Computed values

Compound; Space group; System; Theory; Result
Ba₂N (barium nitride); R-3m, #166; -; r2SCAN meta-GGA; intrinsic (phonon-limited) resistivity along the easy transport direction at 300 K 48.78 μΩ·cm
ordered K₀.₅Na₀.₅AsH₂; C2/c, #15; -; DD-r2SCANH with spin-orbit coupling; calculated energy gap 4.05 eV
NaY₂AgS₄ (sodium yttrium silver sulfide); P2/m, #10; -; HSE06 hybrid DFT; calculated energy gap 2.85 eV
K₂N₃I; P4/mbm, #127; -; r2SCAN meta-GGA; "high-frequency dielectric constant ε∞ 2.76; min ω_opt(Γ) 46 cm^-1; highest Γ-point phonon frequency including LO–TO splitting 2139 cm^-1"
intermetallic ScZrTcPt; F-43m, #216; -; r2SCAN meta-GGA; magnetization M 0.00 μB per atom
Rb₂AgVO₄ (rubidium silver vanadium oxide); P2₁, #4; -; a learned potential, which relaxed it where DFT didn't; "MLIP-relaxed volume 17.86 A^3/atom; formation energy (MLIP relaxation, no DFT) -1.919 eV atom⁻¹; ML-predicted energy above hull at the ML-relaxed geometry 43 meV/atom"
KZnP (potassium zinc phosphide); P6₃/mmc, #194; -; r2SCAN meta-GGA; formation energy per atom -0.59 eV atom⁻¹
NaMg2PdPt2; P4/mmm; compare: mixture; PBEsol against the same mixture; ΔE vs. competing-phase mixture (PBEsol) 71 meV/atom